First-principles data

When Nb on Zr's site in SrZr(PO4)2 (P-1) (in the growth that favours it most) is calculated with r2SCAN with HSE06 band edges, the midgap formation energy is 0.04 eV. When Al on Mg's site in Mg2SiO4 (P-3m1) (site 3f at 0.5 0 0.5, in the growth that favours it most) is calculated with r2SCAN with HSE06 band edges (remark: further charges may be stable), the midgap formation energy is -0.27 eV. When Li(Cd) in monoclinic Cd1 Mg5 O6 (C2/m, monoclinic) (at the defect's most favorable μ limit) is calculated with r2SCAN with HSE06 band edges, the midgap formation energy is -0.84 eV. When Mo(V) in monoclinic Bi1 Mg1 O5 V1 (P21/c, monoclinic) (at the defect's most favorable μ limit) is calculated with r2SCAN with HSE06 band edges (remark: further charges may be stable), the midgap formation energy is -0.24 eV. When Mn(Al) in monoclinic Al2 Se3 (Cc, monoclinic) (Wyckoff position 4a at (0.03, 0.25, 0.5), chemical potentials most favourable to the defect) is calculated with r2SCAN+rVV10 with HSE06 band edges, the midgap formation energy is 0.20 eV. We ran r2SCAN with HSE06 band edges on Mn on La's site in La3AgSiSe7 (P63) (in the growth that favours it most) (remark: further charges may be stable) and found that its midgap formation energy is 1.06 eV. When Ga on Mg's site in Mg2GaSbN4 (Pmn21) (in equilibrium with the phases into which the crystal would decompose) is calculated with r2SCAN with HSE06 band edges (remark: further charges may be stable), the midgap formation energy is -0.06 eV. We ran r2SCAN with HSE06 band edges on Si(Al) in calcium titanate-type MgAl2O4 (at the defect's most favorable μ limit) and found that its midgap formation energy is 0.88 eV. We ran r2SCAN with HSE06 band edges on Ga(Nb) in monoclinic Ga1 Nb1 O4 (C2/m, monoclinic) (at the defect's most favorable μ limit) and found that its midgap formation energy is 2.60 eV. When Ta(Ti) in baddeleyite TiO2 (at the defect's most favorable μ limit) is calculated with r2SCAN with HSE06 band edges (remark: further charges may be stable), the midgap formation energy is -1.14 eV. When Nb(Ti) in double perovskite La2ZnTiO6 (at the defect's most favorable μ limit) is calculated with r2SCAN with HSE06 band edges (remark: further charges may be stable), the midgap formation energy is -0.36 eV. When Ni(Y) in orthorhombic F1 O1 Y1 (Pnma, orthorhombic) (at the defect's most favorable μ limit) is calculated with r2SCAN with HSE06 band edges, the midgap formation energy is 0.77 eV.